arsenic(III) selenide (As2Se3) (C2/m, monoclinic), lead dopant on an arsenic site, 4i site, CN = 3 (Se), mean d = 2.47 Å | r2SCAN+rVV10 | distance from the Pb atom to its nearest neighbour, Se (charge -1): 2.83 Å | displacement of the Pb atom from the lattice site (charge -1): 0.47 Å